Calculated properties

orthorhombic MoNbH<sub>2</sub> (space group Pmna), non-spin-polarized by DFT-r2SCAN => density 8.10 g/cm³, cohesive energy 4.23 eV/atom, states at Fermi level 0.48 per eV per atom
orthorhombic NbNa<sub>3</sub>Se<sub>4</sub> (space group Pmn2<sub>1</sub>) by DFT-PBE => density 2.99 g/cm³, cohesive energy 3.56 eV/atom
RbCrF3 (space group P3121), transition: Curie by r2SCAN+U fit to orders, mean field => mean-field Curie temperature by the fit to orders 135 K
CsPSe4 (space group C2/m) by r2SCAN+rVV10 (remark: the crystal is unstable) => energy given off on taking up O2 6.82 eV per molecule